Simulation summary

When a Si dangling bond (backed by three C) with added O near the interface of nitrided SiO2 on the polar faces of 4H-SiC (0.7 Å inside 4H-SiC at interface 1 with nitrided SiO₂ (Si face, (0001))) is calculated with DFT-r2SCAN (remark: one site in one model; the site was built around H, so may be tight; a lower structure may be missing; not checked against measurements), the binding energy (positive if bound) relative to a free O atom (charge 0 before and after) is 5.08 eV.

When a pair made of strontium replacing hafnium and strontium replacing hafnium in HfZrO₄ (HZO) (Pc) (polar orthorhombic phase, Hf and Zr in alternate (001) planes, charge -1, spin 1/2, about C1 symmetry, nucleus: Zr with 7 O at 2.02 to 2.29 Å, 3.99 Å from the atom with the most spin) is calculated with DD-PBE0 on HSE06 geometries (remark: this charge is never the stable one; the isotropic part is numerically unsure by about 3 MHz; the isotropic part lacks core polarization), the isotropic ⁹¹Zr hyperfine coupling a is -19.5 MHz.

When an H atom (neighbours Ga at 1.64 Å (which has 4 O), Zn at 1.73 Å (4 O); nearest O at 2.48 and 2.54 Å) at an O vacancy with one H 2.9 Å away (charge 0; as H on metal; the missing O was bonded to 1 Ga and 3 Zn; the metals nearest to the vacant site are Zn at 1.7 Å, Zn at 1.9 Å, Ga at 3.4 Å, Zn at 3.4 Å and Ga at 3.6 Å) in amorphous oxide of Ga and Zn in the atomic ratio 1:2 is calculated with HSE06 on r²SCAN geometries (remark: a learned potential made the glass; this form is never the stable one in HSE06), the net s spin on the atom (in its PAW sphere) is 0.002 electrons.

We ran PBEsol on HSE06 geometries on tellurium replacing oxygen in baddeleyite (zirconia) (charge -1, spin 1/2, on the O site with 3 Zr at a mean 2.09 Å, about C1 symmetry, nucleus: Zr with 6 O at 2.11 to 2.26 Å and 1 Te at 2.60 Å, with the most spin) (remark: not checked against measurements) and found that its quadrupole coupling eQVzz/h of ⁹¹Zr is -40.1 MHz.